Computed values

crystal; symmetry; case; method; result
Ba3Ni2O6; I4/mmm; (101) surface, 11.4 Å film; r²SCAN; total magnetic moment per atom 0.30 μB per atom
CaIrNiP2; I-4m2; (100) surface plane, 9.9 Å thin film; optB88-vdW; surface energy σ 1.29 J/m²
Ca5Ir3S12; P-62m; -; HSE06; E_f -1.13 eV/atom
GaAl4As5; I-4m2; -; PET-OMAD-S (machine-learned potential); "G_Hill 36.59 GPa; polycrystalline Young's modulus (Hill) 92.79 GPa; Poisson's ratio (Voigt–Reuss–Hill average) 0.268; empirically estimated Vickers hardness 5.525 GPa; polycrystalline longitudinal elastic wave velocity vl 5.365 km s⁻¹; vt (polycrystal) 3.021 km s⁻¹"
Y4PdAg2Ga; R-3m; -; PET-OMAD-S (machine-learned potential); E_f -0.56 eV/atom
Ba2V3O9; P2_1; K_Ba center (10-fold site), 1 out of 4; r²SCAN; substitution energy 3.75 eV
B2 VRu; -; Rh_V center, 1 out of 16; r2SCAN+SOC; density of states N(E) averaged over approximately EF ± 0.4 eV 1.137 states/eV per atom
CaSnS2; P4/nmm; Ge substituting for Sn, 1 in 8; HSE06; substitution energy 0.57 eV
Pd4Ni2Ge2Si; Amm2; (010) surface plane, 10.9 Å thin film; PBEsol; work function Φ 4.69 eV
ordered Cd0.5Mg0.125Hg0.125Zn0.25Te; Imm2; -; PBEsol; atomic volume 32.5 Å3/atom
Sr3MgIn; Cmcm; (001) surface plane, 8.7 Å thin film; HSE06; work function Φ 2.94 eV
VFe4AlSi2; R-3m; -; r²SCAN; theoretical minimum direct energy gap 0.715 eV